Computed values

crystal & symmetry & method & remark & mixing energy relative to Na$_{3}$BrI$_{2}$ and Li$_{3}$BrI$_{2}$ in the I4/mmm structure [meV/atom] \\
\hline
BrI$_{2}$Li$_{2}$Na & I4/mmm & DFT-r2SCAN & doubtful: the cell and its end members may not have kept one structure & 3.953 \\